DFT results

ordered Sn₀.₁Ge₀.₃Si₀.₆ in I4̄m2, #119, neutral V_Ge center (site 1 of 2), 30-atom cell by vdW-DF2 -> theoretical gap between filled and empty levels 0.000 eV